Crystal; System; Functional; Remark; Result
amorphous oxide of In and Zn in the atomic ratio 2:1; "In atom (bonded to 6 O; 3.80 Å from the defect) at interstitial H (charge -1; as H on metal; nearest metals Zn at 1.6 Å, Zn at 1.7 Å, In at 2.9 Å, In at 3.3 Å and Zn at 3.6 Å)"; LAK on r2SCAN geometries; "such values missed their lab check, which had only other elements; a learned potential made the glass; usually not the lowest form at this charge; includes a lasting rearrangement of the glass"; ¹¹⁵In quadrupolar coupling constant C_Q 221 MHz
amorphous oxide of In and Ga in the atomic ratio 2:1; "In atom (bonded to 5 O; to 6 O without the defect; 2.48 Å from the defect) at an O vacancy holding one H (charge +1; as H on metal; the missing O was bonded to 4 In; nearest metals In at 2.0 Å, In at 2.3 Å, In at 2.4 Å, In at 2.5 Å and In at 3.3 Å)"; LAK on r2SCAN geometries; "such values missed their lab check, which had only other elements; a learned potential made the glass; includes a lasting rearrangement of the glass"; ¹¹⁵In quadrupolar coupling constant C_Q -219 MHz
amorphous oxide of In and Zn in the atomic ratio 5:1; "In atom (bonded to 5 O; 3.51 Å from the defect) at interstitial H (charge -1; as H on metal; nearest metals In at 1.9 Å, In at 2.0 Å, Zn at 2.7 Å, In at 2.9 Å and In at 3.5 Å)"; HSE06 on r2SCAN geometries; "such values missed their lab check, which had only other elements; a learned potential made the glass; usually not the lowest form at this charge; includes a lasting rearrangement of the glass; the sign means little, as η is near 1"; ¹¹⁵In quadrupolar coupling constant C_Q -102 MHz
amorphous oxide of In and Ga in the atomic ratio 3:1; In atom (bonded to 6 O at 2.09 to 2.32 Å), sample 7, generated by quenching, no defect introduced; r²SCAN; "such values missed their lab check, which had only other elements; a learned potential made the glass"; "¹¹⁵In quadrupolar coupling constant C_Q -180 MHz; ηQ 0.12"
amorphous 3:2:1 indium-gallium-zinc oxide; "In atom (bonded to 5 O; to 6 O without the defect; 3.87 Å from the defect) at interstitial H (charge +1; as a hydroxyl; nearest metals Ga at 2.4 Å, In at 2.6 Å, Ga at 2.7 Å, Ga at 3.1 Å and Ga at 3.2 Å)"; r²SCAN; "such values missed their lab check, which had only other elements; a learned potential made the glass; includes a lasting rearrangement of the glass"; "¹¹⁵In quadrupolar coupling constant C_Q -209 MHz; ηQ 0.46"